Calculations on the reaction SiH3CH3(g) + H* → SiH2CH3* + H2(g) (exchange with a surface group; the molecule's Si atom gives one of its own H atoms to the leaving group, and takes the surface's) at a surface Si atom on H/Si(110) (lateral cell size 1.25 nm²) with HSE06-D3(BJ)//r²SCAN+rVV10 (remark: its k-points omit Γ, so the gap may be too wide) yield a lowest unoccupied energy level of the product slab with respect to vacuum, without any gaseous by-product of -2.91 eV.